crystal	symmetry	method	result
potassium thorium vanadium oxide (K<sub>2</sub>ThV<sub>2</sub>O<sub>8</sub>)	R-3m	DFT-r2SCAN	density 4.62 g/cm³; cohesive energy 5.96 eV/atom
Ti4OS7	P21/m	DFT-r2SCAN	net magnetic moment 0.00 μB/atom
palladium gallium oxide (PdGaO<sub>2</sub>)	R-3m	DFT-PBE	formation energy -1.22 eV/atom
RhI<sub>2</sub>Br	C2/m	r2SCAN+D4	distance from the holes' edge to the other spin's 0.00 eV